Simulation summary

compound, symmetry, case, experiment, method, result
Li2Ta3Os2Al, I-42d, no spin, -, PBE, calculated density 12.99 g/cm3; cohesion energy 6.24 eV per atom; DOS at the Fermi level 0.21 per eV per atom
Co2O3, C2/m, -, Co2O3 (hexagonal): density = 5.18 g/cm³, r2SCAN+U, calculated density 5.66 g/cm3; signed distance to the hull of all other phases (positive above) 115 meV per atom